First-principles data

low quartz (silicon(IV) oxide), substitutional Nb on the Si site, charge 0, spin 1/2, about C2 symmetry, nucleus: O with 2 Si at 1.61 Å, 4.26 Å from the atom with the most spin, mean of 2 alike; DFT-HSE06; principal ¹⁷O hyperfine value (smallest in size): -0.33 MHz; principal ¹⁷O hyperfine value (middle in size): -0.44 MHz; principal ¹⁷O hyperfine value (largest in size): -0.82 MHz; core-polarization part of the isotropic ¹⁷O hyperfine coupling: -0.01 MHz
gaseous AlMe2(NiPr2), name: (diisopropylamido)dimethylaluminium; ωB97M-V without VV10//ωB97X-D3(BJ) (remark: not checked against measurements); mean static electronic polarizability: 20.0 Å³
diamond cubic Si (Fd-3m), N on Si's site next to interstitial O, charge +1, atom: O with 2 Si at 1.61 to 1.65 Å, part of the defect; r2SCAN ΔSCF (remark: such values missed their lab check; one k-point can split like atoms by about 0.3 eV); core-level O 1s binding-energy shift (relative to interstitial O at charge 0): 0.67 eV; initial-state part of the O 1s shift (relative to interstitial O at charge 0): 0.72 eV; final-state (screening) part of the O 1s shift (relative to interstitial O at charge 0): -0.05 eV
amorphous InGaZnO4 (a-InGaZnO4), O atom (bonded to 2 In and 2 Zn; to 2 In and 1 Zn without the defect; 2.45 Å from the defect) at an O vacancy holding two H (charge 0; as one H on metal and a hydroxyl; the missing O was bonded to 3 In; nearest metals In at 2.0 Å, In at 2.1 Å, In at 2.3 Å, Zn at 3.0 Å and Zn at 3.2 Å); DFT-r2SCAN (remark: not checked against measurements; a learned potential made the glass; it may ionize in a larger cell; includes a lasting rearrangement of the glass; with the core hole its sign may differ); initial-state O 1s binding-energy shift (relative to its element's mean in the defect-free film): -0.35 eV; initial-state O 1s binding-energy shift (relative to the same atom without the defect): 0.60 eV
initially clean InP(110) with 2.0 adsorbed HBr molecules per nm², 1.47 nm² surface cell; rev-vdW-DF2//r2SCAN+rVV10 (remark: r2SCAN+rVV10 missed its lab check on level shifts); shift of the vacuum level from the unmodified surface (against the potential deep in the slab): 0.70 eV
SiCl4 adsorbed on GaN(0001), with H on three in four of the top Ga atoms, coverage 0.95 per nm², reacted: split into SiH2Cl2 (with H2 from the surface, on Ga) and 2 × Cl (on Ga), 2 Si-Cl bonds opened; r2SCAN+rVV10 (remark: not checked against measurements; the slab has an unscreened polarization field; other products may be lower); reactive adsorption energy from the gas (negative if exothermic): -1.54 eV
gas-phase reaction BH2(iPr) → BH3 + propene; PBE0-D3(BJ); magnitude of the transition state's imaginary frequency: 70 cm-1; C-H distance in the transition state (breaking bond): 1.897 Å; B-C distance in the transition state (breaking bond): 1.808 Å; B-H distance in the transition state (forming bond): 1.222 Å
monoclinic (P21/c) Hf0.5Zr0.5O2 with B on 12.5% of the cation sites and compensating vacancies on 3.12% of the O sites, stress-free, one quasi-random Hf14Zr14B4O62 cell; r2SCAN+rVV10; density: 7.244 g/cm³; effective polar phonon frequency: 369 cm-1
4H-carborundum (P63mc, hexagonal), Rh interstitial, total magnetization (μB): 1 for q = 0, 0 for q = -1; DD-r2SCAN + one-dimensional multiphonon theory with HSE06 coupling (remark: the carrier changes its orbital on the way; from an extrapolated curve; other routes probably dominate; depends on where the coupling is taken; such values missed their lab check badly, and real capture can be far faster); direct multiphonon capture cross-section at 300 K (hole capture at charge -1): 2.2e-18 cm²
bond scission of adsorbed SiCl2CH3 that gives SiClCH3* and Cl* on ruthenium (0001); optB88-vdW//rev-vdW-DF2 (remark: the same calculation in rev-vdW-DF2 missed its lab check); activation barrier from the adsorbed reactant: 0.14 eV
wurtzite AlN with Mg on 25% of the cation sites and Ta on 12.5% of the cation sites, (0001) film at -1% biaxial strain, one quasi-random Al30Mg12Ta6N48 cell, single domain; DFT-r2SCAN (remark: the same calculation in r2SCAN+rVV10 missed its lab check); piezoelectric constant d33,f of a clamped film (along its normal): 6.39 pm/V
[Ta(C2H4NO2)(OH)4](aq), distorted octahedral, singlet, ligand bound by 1 O on N and 1 carbonyl O, protonated at amide N; ligand, in any protonation state: acetohydroxamate; ωB97M-V/SMD//B3LYP-D4 with no outer waters; HOMO energy: -9.278 eV; LUMO energy (may be a diffuse state): 0.789 eV; continuum solvation energy: -114.6 kJ/mol; dipole moment: 10.51 D